[HSE06] La3Ge (Pm-3m), on the lattice of La3Sn (remark: doubtful): mean Fermi velocity = 4.006 10⁵ m/s
[PBEsol+D3(BJ)] MgSiS3 (R-3): volume = 17.0 Å³ per atom